DFT results

Calculations on the carbon-germanium pair (CAl–GeAl) in α-aluminum oxide (defect charge of 0) with r²SCAN (remark: such values missed their lab check, which had only other elements) yield an initial-state ΔBE(Al 2p) vs. defect-free crystal (single atom at r = 2.6 Å from defect center) of 0.13 eV and an initial-state ΔBE(Al 2p) vs. defect-free crystal (single atom at r = 3.9 Å from defect center) of -0.01 eV.